Calculated properties

The point defect Si_V in ilmenite-type CuVO₃ (space group R3̄) was studied in r2SCAN with HSE06 band edges, where its transition level above valence band (0/-1) equals 0.10 eV and its transition level below conduction band (0/-1) equals 1.35 eV.

Within DFT-r2SCAN, luzonite-type Ga₀.₇₅Al₀.₂₅As is found to have a formation energy of -0.49 eV per atom.

Within DD-RSH-CAM, the point defect Liᵢ in rock-salt potassium hydride is found to have a transition level above valence band (+1/0) of 6.32 eV and a transition level below conduction band (+1/0) of 0.14 eV.

W on Hf's site next to a vacancy of Hf in HfZrO4 (space group Pc) (an ordered alloy) was studied in DFT-r2SCAN (remark: W_Hf–v_Hf(-4) may not be converged; W_Hf–v_Hf(-5) may not be converged; W_Hf–v_Hf can rearrange into a lower defect; a level of W_Hf–v_Hf may be missing), where its transition level above valence band (-4/-5) equals 4.40 eV.

The (001) surface of LaNiPdSi2 (space group I-4m2) (ending in La over Si and, on the other side, ending in Si over NiPd) was studied in DFT-r2SCAN, where its mean surface energy equals 1.49 J/m² and its mean tensile surface stress averaged over directions equals 0.8 N/m.

Within DFT-r2SCAN, the Ge_Si–C_Si pair in beta-silicon nitride (space group P6₃/m) is found to have a lowest energy found relative to the nearest pair (charge 0, 3.89 Å apart) of 0.18 eV.

The Va_O–Hf_In pair in IGZO (space group P2/m) (an ordered alloy) was studied in DFT-r2SCAN, where its transition level above valence band (+3/+1) equals 1.46 eV.

a (010)-oriented barium titanate surface (space group C222₁) (terminated by 2 O over Ba₂Ti₂O₂) was studied in DFT-r2SCAN, where its outer atoms move out from slab middle (O) equals -0.16 Å.

a (110)-oriented ordered Mg₀.₅Hg₀.₅SnAs₂ surface (space group I4̄) (terminated by HgSnAs₂ over MgSnAs₂, from the bulk band edges) was studied in r2SCAN+rVV10, where its electron affinity equals 5.08 eV.

Within DFT-HSE06, the point defect Va_N in orthorhombic zinc germanium nitride (site 4a at 0.1 0.14 0.39) (remark: further charges may be stable) is found to have a transition level above valence band (+3/+1) of 0.21 eV, a transition level below conduction band (+3/+1) of 3.04 eV, a transition level above valence band (+1/0) of 2.68 eV, a transition level below conduction band (+1/0) of 0.57 eV, a transition level above valence band (0/-1) of 3.06 eV and a transition level below conduction band (0/-1) of 0.19 eV.

The point defect C_O in Ba₂BiO₄ (space group P1) (site 1a at 0.17 0.15 0.84, in the growth that favours it most) was studied in r2SCAN with HSE06 band edges (remark: further charges may be stable), where its formation energy with Fermi level in mid gap equals 6.49 eV.

Substitutional Er on the Ge site in GeNb2O6 (space group Cc) (growth conditions giving the lowest defect formation energy) was studied in r2SCAN with HSE06 band edges (remark: further charges may be stable), where its formation energy with Fermi level at valence band top (charge +1) equals -0.78 eV.

The point defect Sr_Ag in silver nitrate (space group R3c) was studied in r2SCAN with HSE06 band edges, where its unpaired electrons (charge +1) equals 0.00, its unpaired electrons (charge 0) equals 1 and its unpaired electrons (charge -1) equals 0.00.

Within r2SCAN+rVV10, NiCoMnSe₃ (space group P2₁/m) is found to have a nearest neighbours (Co–Se) of 2.33 Å, a nearest neighbours (Ni–Se) of 2.34 Å and a nearest neighbours (Mn–Se) of 2.46 Å.

Ca on Mg's site in Ca2MgO3 (space group P-3m1) (in the growth that favours it most) was studied in r2SCAN with HSE06 band edges, where its formation energy with Fermi level at valence band top (charge 0) equals 0.02 eV.

The point defect Li_Zn in Mg₂ZnSeS₂ (space group Cmc2₁) was studied in DD-RSH-CAM (remark: further charges may be stable), where its transition level above valence band (+1/0) equals 0.49 eV, its transition level below conduction band (+1/0) equals 4.20 eV, its transition level above valence band (0/-1) equals 1.15 eV and its transition level below conduction band (0/-1) equals 3.55 eV.